{"formula": "Ta2W2O11", "sg": "No. 166", "xc": "rVV10", "bulk modulus B0 [GPa]": 55}
{"formula": "ZrPd2In", "case": "(110) film, about 9 Å thick, with Cd for the outermost In", "xc": "DFT (PBEsol)", "mean distance to the closest neighbouring atom [Å]": 2.725, "geometric thickness (center to center of the outermost atoms) [Å]": 7.010, "substituent–host NN distance in the slab [Å]": 2.865}
{"formula": "YPdBi2", "sg": "P4/nmm", "case": "(100) surface, 6.9 Å film", "xc": "DFT (PBEsol)", "surface energy σ [J m⁻²]": 0.88}
{"formula": "NaSrVF6", "sg": "No. 149", "xc": "r2SCAN meta-GGA", "largest local spin magnetic moment μ_spin [μB]": 1.650}
{"formula": "ordered CaLaIr4As3.5P0.5", "sg": "No. 107", "xc": "r2SCAN meta-GGA", "average DOS within approximately ±0.4 eV of the Fermi level [states/eV per atom]": 0.440}
{"formula": "Ca10LiIn", "sg": "No. 2", "xc": "PET-OMat-S (machine-learned potential)", "transverse sound velocity vt of the polycrystalline aggregate [km/s]": 2.124, "elastic-constant Debye temperature TD [K]": 209.3}
{"formula": "Pd2Au7CuSn6", "sg": "Pm", "case": "Li substituting for Au (site 6 of 7), 1 in 14", "xc": "r2SCAN meta-GGA", "remark": "doubtful: the reference from which the result counts may be unsound", "ΔV_atom/V_atom [%]": -2.021}
{"formula": "NbCu2", "sg": "P63/mmc", "case": "neutral Cu-on-Nb antisite, 36-atom cell, Cu-rich", "xc": "r²SCAN+SOC", "remark": "doubtful: it includes the strain energy of another functional's geometry", "defect formation energy [eV]": 0.24}
{"formula": "YTaN2O", "sg": "No. 62", "xc": "r2SCAN meta-GGA", "remark": "doubtful", "reciprocal of the direction-averaged inverse hole effective mass [m₀]": 0.327}
{"formula": "Sc2InN3", "sg": "Pmmn", "case": "(010) surface, 9.1 Å film", "xc": "BEEF-vdW", "calculated band-gap energy [eV]": 1.14}
{"formula": "Cs2OsCl5Br", "sg": "No. 107", "case": "(100) facet, film thickness 14.6 Å", "xc": "HSE06 hybrid DFT", "calculated band-gap energy [eV]": 1.33}
{"formula": "SrPd4Si2", "sg": "No. 136", "case": "(001) facet, film thickness 5.6 Å", "xc": "r2SCAN meta-GGA", "calculated band-gap energy [eV]": 0.00}